Computed values

With LDA, we obtain for AlCu in P-6m2 (+2% uniaxial strain along [1-100]) a density of states within about 0.2 eV of the Fermi level of 0.231 states/eV per atom, a mean Fermi velocity of 8.298 10⁵ m/s, an energy relative to the unstrained cell of 2.038 meV/atom and a uniaxial stress, positive in tension of 2.686 GPa. Calculations on LaRh2As2 in P4/nmm (+1.5% biaxial strain in the (001) plane) with r²SCAN yield a density of states within about 0.2 eV of the Fermi level of 0.713 states/eV per atom, an energy relative to the unstrained cell of 4.253 meV/atom and a mean in-plane stress, positive in tension of 2.274 GPa. With GGA-PBE, we obtain for EuSe (europium monoselenide) in Fm-3m (on the lattice of EuS) (remark: doubtful) a density of states within about 0.2 eV of the Fermi level of 0.190 states/eV per atom and a spin polarisation near the Fermi level of 71.96 %. Calculations on MoSiC2 in R3m with r2SCAN+rVV10 yield a density of states within about 0.2 eV of the Fermi level of 0.362 states/eV per atom and a mean Fermi velocity of 3.249 10⁵ m/s. With LDA, we obtain for CdSiAs2 (cadmium silicon diarsenide) in P3m1 (at 3 GPa) a density of states within about 0.2 eV of the Fermi level of 0.351 states/eV per atom and a mean Fermi velocity of 4.511 10⁵ m/s. Calculations on Pd2Ge in P63/mmc with TPSS yield a density of states within about 0.2 eV of the Fermi level of 0.566 states/eV per atom. Calculations on rock-salt ScN in Fm-3m (+1.5% uniaxial strain along [001]) with PW91 yield a density of states within about 0.2 eV of the Fermi level of 0.022 states/eV per atom. Calculations on Sc4YN5 in R-3m with GGA-PBEsol yield a density of states within about 0.2 eV of the Fermi level of 0.031 states/eV per atom. With r2SCAN+D3(BJ), we obtain for ordered Sn0.875Si0.125 in Cm (+1.5% biaxial strain in the (001) plane) a density of states within about 0.2 eV of the Fermi level of 0.049 states/eV per atom. With GGA-PBEsol, we obtain for anti-CdI2-type dititanium monoxide in P-3m1 (-4.5% biaxial strain in the (0001) plane) a density of states within about 0.2 eV of the Fermi level of 0.406 states/eV per atom and a mean Fermi velocity of 3.559 10⁵ m/s. Calculations on Sn2HfRuO6 in C2/m with vdW-DF2 yield a density of states within about 0.2 eV of the Fermi level of 0.375 states/eV per atom, a spin polarisation near the Fermi level of -91.34 % and a largest spin moment on one atom of 1.264 μB. With GGA-PBEsol, we obtain for LiPdGa2 in Fm-3m a density of states within about 0.2 eV of the Fermi level of 0.227 states/eV per atom and a mean Fermi velocity of 10.64 10⁵ m/s. Calculations on bcc elemental lead with LDA yield a density of states within about 0.2 eV of the Fermi level of 0.567 states/eV per atom and a mean Fermi velocity of 13.66 10⁵ m/s. Calculations on W4Mo3 in Fmm2 (+2% uniaxial strain along [010]) with vdW-DF yield a density of states within about 0.2 eV of the Fermi level of 0.526 states/eV per atom. Calculations on CoPd in P-6m2 with GGA-PBEsol yield a density of states within about 0.2 eV of the Fermi level of 0.997 states/eV per atom, a mean Fermi velocity of 3.440 10⁵ m/s, a spin polarisation near the Fermi level of -73.05 % and a largest spin moment on one atom of 1.944 μB. Measurements on CoPd (phase not stated) find an ordered moment of 2 μB (for Co, neutron diffraction). Calculations on CoNiAl2 in Fm-3m with optB88-vdW yield a density of states within about 0.2 eV of the Fermi level of 0.646 states/eV per atom, a mean Fermi velocity of 4.033 10⁵ m/s, a spin polarisation near the Fermi level of -19.07 %, a shear modulus (Hill average) of 59.28 GPa, a Young's modulus (Hill average) of 158.7 GPa and an elastic constant C11 of 189.5 GPa.